First-principles data

compound, symmetry, system, method, remark, result
O interstitial near the Si(001) interface with Al2O3, -, "7.7 Å into the Si from interface 2, the lower (001) face of Si against Al2O3, bonded to 2 Si at charge 0", r2SCAN, one site in one model; shallow levels aren't counted, charge state stable for all Fermi levels in the Si band gap 0.00 e
a-InGaZnO (In:Ga:Zn = 3:2:1) with one O atom replaced by Cl, -, -, HSE06 (relaxed in HSE06), a learned potential made the glass; not checked against measurements, standard deviation across sites of the reaction energy ΔE for V_O (q = +2) + ½Cl2 → filled vacancy (q = +1) at EF = E_CBM 0.53 eV
gaseous IrCp(C2H4)(CO), -, name: carbonyl(cyclopentadienyl)(ethylene)iridium, binary-encounter-Bethe (BEB) theory on G0W0 levels//ωB97X-D3(BJ), not checked against measurements, "σ_ion (total, electron impact, 50 eV) 26.9 Å²; σ_ion (total, electron impact, 70 eV) 28.2 Å²; σ_ion (total, electron impact, 100 eV) 27.4 Å²; σ_ion (total, electron impact, 200 eV) 21.8 Å²; σ_ion (total, electron impact, 500 eV) 12.8 Å²; σ_ion (total, electron impact, 1000 eV) 7.79 Å²"
Ta2N (ditantalum nitride), P-31m, "Ir diffusing by the vacancy mechanism, on the Ta sublattice, in a pair with one Ta vacancy", r2SCAN, this method missed its lab check, activation energy of diffusion at a fixed vacancy concentration 2.81 eV
"hydroxylated rutile SnO2(110) (OH_t 4.7 nm⁻², OH_br 4.7 nm⁻²)", -, "surface O atom (bonded to H and Sn, and to Zn of the adsorbate; 0.1 Å above the adsorbate-free surface's top heavy atom) beside the adsorbed product of the step O-H* + ZnEt2 → O-ZnEt* + C2H6, areal coverage of 0.78 per square nanometer", HSE06 ΔSCF on r²SCAN+rVV10 geometries, "its lab check passed, but had no case like this; the product may have lower forms", "EB(O 1s) (adsorbate-free surface E_vac = 0, calibrated to one experimental line) 537.56 eV; ΔBE(O 1s) vs. the substrate peak 1.53 eV"
amorphous Ga2O3, -, "Ga atom (neighbours O at 1.79, 1.88 and 1.88 Å; H at 1.62 Å; nearest metal Ga at 3.09 Å; 1.62 Å from the defect) at an O vacancy holding one H (charge +1; as H on metal; the missing O was bonded to 3 Ga; nearest metals Ga at 1.9 Å, Ga at 2.0 Å, Ga at 2.4 Å, Ga at 2.8 Å and Ga at 3.6 Å)", r2SCAN, "not checked against measurements; a learned potential made the glass; without the cell's charged background, about 0.2 eV higher per unit of positive charge; with the core hole its sign may differ", "ΔEB(Ga 1s, initial state) with respect to the pristine-film Ga average 0.31 eV; defect-induced initial-state shift in the Ga 1s binding energy of the same atom 0.40 eV"
α-cristobalite SiO2(101) with a single-silanol density of 4.9 nm⁻², -, "band of the C-C stretch of CH3 bonded to C (mixed with the N-C stretch of CH2 bonded to C and N; rock of CH3 bonded to C; the lower in wavenumber of 2 such; one mode per cell) at the reacting site before the step O-Hf(NEtMe)(OH)2* + H2O → O-Hf(OH)3* + HNEtMe (earlier: Hf(NEtMe)4 binds at O-H and loses NEtMe as HNEtMe, then H2O replaces the grafted group's NEtMe with OH, releasing HNEtMe (twice)), cell area 1.6 nm²", PBEsol, -, avg. bond length (stretching bonds) 1.524 Å
clean Rh(111), -, "W atom (in F5W; bonded to 5 F, and to Rh of the surface) of the adsorbed product of the step WF6 → WF5* + F*, areal coverage of 1.01 per square nanometer", RPBE ΔSCF on r²SCAN+rVV10 geometries, not checked against measurements; the product may have lower forms; less sure for a transition metal in a compound, W 4f7/2 BE shift from W with 6 bonded F neighbors in WF6 vapor (WF of the adsorbate-free surface added) -6.17 eV
wurtzite zinc oxide, -, "Cu replacing Zn next to S replacing O, charge 0, spin 1/2, about Cs symmetry, nucleus: O with 3 Zn at 1.94 Å and 1 Cu at 2.12 Å, 2.12 Å from the atom with the most spin", PBEsol on HSE06 geometries, -, CQ(¹⁷O) 1.82 MHz; Voronoi atomic spin population ρ 0.010 electrons
amorphous In3GaZn2O8 with an amorphous Al2O3 overlayer, -, "O atom (bonded to 1 Ga at 1.84 Å, 1 Zn at 1.96 Å and 1 In at 2.05 Å; 1.5 Å from the defect's centre; 5.9 Å into the amorphous In3GaZn2O8 from the interface) at an O vacancy (charge 0; 6.8 Å into the amorphous In3GaZn2O8 from the interface) in a stack", r²SCAN ΔSCF on HSE06 geometries, atoms' shifts narrowly missed their lab check; one small model of the interface; includes a wider rearrangement of the stack; atoms move off their sites, O 1s binding energy shift relative to the average inside the defect-free amorphous In3GaZn2O8 -0.02 eV
amorphous InGaZnO4 of low density (4.75 g/cm³), -, "O atom (bonded to 1 Ga and 2 Zn; 3.96 Å from the defect) at an O vacancy with one H 4.1 Å away (charge +1; as H on metal; the missing O was bonded to 2 Ga and 1 Zn; the metals nearest to the vacant site are Zn at 2.0 Å, Ga at 2.5 Å, Ga at 3.3 Å, In at 3.6 Å and In at 3.7 Å)", HSE06 on r²SCAN geometries, such values missed their lab check; a learned potential made the glass; includes a lasting rearrangement of the glass, ¹⁷O quadrupole coupling C_Q (eQV_zz/h) 5.10 MHz
2HF-mediated cleavage of the Si–N bond in the SiO_xN_y cluster Si(OSiH3)3–NHSiH3 in aqueous solution, -, "3 more waters included explicitly, 1 mol dm⁻³ etchant with its components already associated, proceeds associatively", ωB97M-V/C-PCM//B3LYP-D4, this method missed its lab check; ωB97M-V's Si-N barriers are far below those from measured etch rates, largest free energy barrier at 25 °C measured from the reactants or any preceding minimum 52.8 kJ mol⁻¹; log10 of the reaction rate per bond in 1/s from the Eyring equation at 25 °C with the preassociated etchant complex at 1 M 3.5
amorphous In-Zn oxide (In:Zn = 1:1), -, "O atom (bonded to 1 In and 3 Zn; 3.92 Å from the defect) at an O vacancy holding two H (charge +2; as one H on metal and a hydroxyl; the missing O was bonded to 3 In and 1 Zn; nearest metals Zn at 1.8 Å, In at 2.2 Å, In at 2.3 Å, In at 2.8 Å and In at 3.0 Å)", r2SCAN, "not checked against measurements; a learned potential made the glass; without the cell's charged background, about 0.2 eV higher per unit of positive charge; with the core hole its sign may differ", "ΔEB(O 1s, initial state) with respect to the pristine-film O average -0.20 eV; defect-induced initial-state shift in the O 1s binding energy of the same atom 0.10 eV"
wurtzite gallium nitride, -, "P replacing N next to a F interstitial, charge +1, Cs symmetry, local vibrational mode: the 3rd highest of 4, an asymmetric Ga-P-Ga stretch, in a phonon gap", RPBE at r²SCAN's lattice, "its lab check passed, but had no case like this", ω_harm 461 1/cm
Si2CN4 (silicon carbodiimide nitride), Aea2, Bi replacing Si, HSE06, a charge may not be stable; a further charge may be stable; the carriers may be the host's own; this method missed its lab check, lowest stable defect charge state -3 e
MoP (molybdenum phosphide), P-6m2, "Re diffusing by the vacancy mechanism, on the Mo sublattice, in a pair with one Mo vacancy", r2SCAN, not checked against measurements, "vacancy–solute binding energy, positive for attraction 0.12 eV"